Computed values

compound  symmetry  functional  result
orthorhombic MgGeN2  Pna21  DFT (r2SCAN)  κ_lat along the a axis at 300 K from the phonon Boltzmann equation in r2SCAN 62.58 W m-1 K-1; BTE-calculated b-direction phonon thermal conductivity κph at 300 K in r2SCAN 66.05 W m-1 K-1; c-axis lattice thermal conductivity at 300 K from the Boltzmann transport equation with r2SCAN 67.57 W m-1 K-1; phonon mean free path at 50% cumulative lattice thermal conductivity at 300 K (BTE, r2SCAN) 279.9 nm; lattice contribution to the thermal conductivity at 300 K (directional average, single isotope per element, r2SCAN + BTE) 72.27 W m-1 K-1; Γ_4ph/Γ_total of heat-carrying phonons at 300 K (r2SCAN, BTE) 1.9 %
tetragonal ZnAl2Si  P4/mmm  r2SCAN+rVV10, with independent particles  film k at 193 nm 2.35; n_film(193 nm) 0.19; absorber thickness for OD = 3 at λ = 193 nm 51 nm